First-principles data

| formula | space group | theory | result |
|---|---|---|---|
| Ba2Sr2As2O | I4/mmm | r²SCAN+rVV10 | EFG V_zz (O) 3.11 ×10²¹ V/m²; asymmetry parameter η of the O EFG tensor 0.00; O quadrupolar coupling magnitude 1.93 MHz; highest O NQR frequency 0.578 MHz |
| Bi3La10Sb3 | P-62m | r²SCAN+rVV10 | EFG V_zz (Bi) 13.3 ×10²¹ V/m²; asymmetry parameter η of the Bi EFG tensor 0.63; Bi quadrupolar coupling magnitude 135 MHz; highest Bi NQR frequency 21.8 MHz; EFG V_zz (Sb) 5.68 ×10²¹ V/m²; asymmetry parameter η of the Sb EFG tensor 0.86 |